Computed values

HfZr2Al (#139)
functional: r²SCAN
ΔHf: -0.27 eV/atom

NbAg2Cu (#123)
functional: GGA-PBEsol
ΔHf: 0.50 eV/atom